At the DFT-PBEsol level, CaMgAg₅ (space group No. 119) shows a formation energy of -0.22 eV/atom.
According to DFT-PBEsol, RbAg3Se2 (space group C2/m) has a formation energy of -0.41 eV/atom.
According to DFT-r2SCAN, BaMgS₂ (space group No. 62) has a formation energy of -2.06 eV/atom.
Measurements on SrB6 (Pm-3m) find a formation enthalpy of -50.4 kcal/mol (298 K). At the PET-MAD-S 1.6+D3(BJ) (machine-learned potential) level, SrB₆ (space group No. 221) shows a formation energy of -0.55 eV/atom.
According to DFT-PBEsol, C15 LaCo₂ (space group No. 227) has a formation energy of -0.06 eV/atom.
According to MS2, Rb₃RhCl₆ (space group No. 164) (remark: doubtful: it includes the strain energy of another functional's geometry) has a formation energy of -1.62 eV/atom.
At the vdW-DF3-opt1 level, RbBi₂Br₇ (space group No. 2) (remark: doubtful: it includes the strain energy of another functional's geometry) shows a formation energy of -1.23 eV/atom.
At the DFT-r2SCAN level, Au₈Al (space group No. 139) shows a formation energy of -0.09 eV/atom.
According to r2SCAN+rVV10, SrIrCoB₂ (space group No. 119) has a formation energy of -0.46 eV/atom.
At the DFT-HSE06 level, Sc₃SnO (space group No. 127) (remark: doubtful: it includes the strain energy of another functional's geometry) shows a formation energy of -1.56 eV/atom.
At the optPBE-vdW level, Hf₂Ge (space group No. 140) (remark: doubtful: it includes the strain energy of another functional's geometry) shows a formation energy of -0.62 eV/atom.
According to DFT-HSE06, Y₃LuCu₄C₄ (space group No. 121) has a formation energy of -0.23 eV/atom.
According to DFT-r2SCAN, La2Y3SbO8I2 (space group I4mm) has a formation energy of -3.17 eV/atom.
At the DFT-r2SCAN level, Co2Ni2Cu (space group P-3m1) (remark: doubtful: it includes the strain energy of another functional's geometry) shows a formation energy of 0.00 eV/atom.
At the DFT-PBEsol level, AgBC₄P₃N (space group No. 160) shows a formation energy of 0.88 eV/atom.
At the optB88-vdW level, ZrNbGa (space group No. 129) (remark: doubtful: it includes the strain energy of another functional's geometry) shows a formation energy of -0.42 eV/atom.
At the DFT-PBEsol level, ScBiS₃ (space group No. 11) shows a formation energy of -1.16 eV/atom.
At the DFT (LDA) level, CaLa₂Cu₃ (space group No. 123) (remark: doubtful: it includes the strain energy of another functional's geometry) shows a formation energy of -0.02 eV/atom.
According to DFT-r2SCAN, TiIrSi (space group No. 189) has a formation energy of -1.05 eV/atom.
According to DFT-PBEsol, Mn₂FeB₂ (space group No. 127) has a formation energy of -0.45 eV/atom.
According to OFR2, Ga₆Al₂AsSb₇ (space group No. 8) (remark: doubtful: it includes the strain energy of another functional's geometry) has a formation energy of -0.20 eV/atom.
According to r2SCAN+D3(BJ), Pt₃TeS₂Se₃ (space group No. 8) has a formation energy of -0.44 eV/atom.
At the DFT-r2SCAN level, Ba₃LiZn₂Cd₃Ga₆ (space group No. 5) shows a formation energy of -0.36 eV/atom.
According to MS0, VPt2S4Te2 (space group C2/m) (remark: doubtful: it includes the strain energy of another functional's geometry) has a formation energy of -0.42 eV/atom.